Simulation summary

Compound  Symmetry  System  Theory  Result
cubic MgYAu2  Fm-3m  In_{Au}, 1 in 16  OFR2  N(E) within ~0.4 eV of EF 0.516 states/eV per atom
6H-BaFeO3  P6_3/mmc  Ir_{Fe} (site 1 of 2), 1 in 6  DFT (LDA)  N(E) within ~0.4 eV of EF 0.451 states/eV per atom; near-EF spin polarization 5.89 %; total spin moment per cell 19.13 μB; highest spin moment of any atom 3.527 μB